DFT results

Within r²SCAN, Hf3TiC4 [Cmmm] is found to have a volume per atom of 11.9 Å^3/atom.
ZnBeGe₂P₂As₂ [P1] was studied in GGA-PBEsol, where its E_form equals -0.18 eV per atom.